Simulation summary

| formula | symmetry | system | theory | remark | result |
|---|---|---|---|---|---|
| VPt12Zn3 | P4/mmm | Ni substituting for Pt (site 2 of 5), 8.33% Ni | r²SCAN | - | D(E) averaged from about 0.4 eV below to about 0.4 eV above EF 0.796 states/eV per atom |
| RhPd4Zn5 intermetallic | P4/mmm | substitutional gallium on the zinc site (GaZn) (site 1 of 3), 1 in 20 | HSE06 | doubtful: it includes the strain energy of another functional's geometry | substitution energy -0.12 eV |
| Pt2Ga2Al intermetallic | P-3m1 | - | r²SCAN+SOC | doubtful: it includes the strain energy of another functional's geometry | formation energy -0.77 eV/atom |
| Ca2Cu3ZnGa4 intermetallic | P-4m2 | neutral zinc antisite on the gallium site (ZnGa) (site 1 of 3), 30-atom cell | r²SCAN | - | mean outward relaxation of the nearest neighbours around the defect 0.005 Å; max. displacement of host atoms 0.112 Å |